1. Pb4Hg2SeTe5 (Cm): MACE-MPA-0 (machine-learned potential) (remark: without LO-TO splitting) highest phonon wavenumber at q = 0 (without LO–TO splitting) 138 cm^-1
2. Co3Pt5 (Cmmm), spins ferromagnetic: SOGGA11 N(E) within ~0.4 eV of EF 1.313 states/eV per atom, spin polarisation near the Fermi level -49.59 %, maximum local spin moment 1.977 μ_B
3. K4NaLiB2P4 (Cm), at 3 GPa: SCAN photon energy at which the absorption coefficient reaches 10 μm⁻¹ 2.654 eV, reflectance (589 nm) 21.03 %, index of refraction at 589 nm 2.694, extinction coefficient at 589 nm 0.000, index of refraction at 193 nm 1.822, extinction coefficient at 193 nm 1.207
4. Cd8SeTe7 (Pmm2): LAK directionally averaged hole effective mass (harmonic mean) 0.269 m₀
5. K4CdCl6 (R-3c), +3% biaxial strain in the (0001) plane, other dimensions held: evGW0@r2SCAN computed VBM–CBM gap 7.17 eV
6. W3MoSi2 (Fmm2), -1% uniaxial strain along [100]: BEEF-vdW N(E) within ~0.2 eV of EF 0.642 states/eV per atom, strain energy 1.539 meV per atom, longitudinal stress in uniaxial tension (+) or compression (−) -3.246 GPa
7. Co6AlGa (P4/mmm): DFT (PBEsol) net magnetization 0.90 μB/atom
8. Hf4ZrTi3O4 (Cm), +1.6% biaxial strain in the (010) plane: DFT (r2SCAN) N(E) within ~0.4 eV of EF 0.322 states/eV per atom, mean biaxial stress (tension positive) 5.785 GPa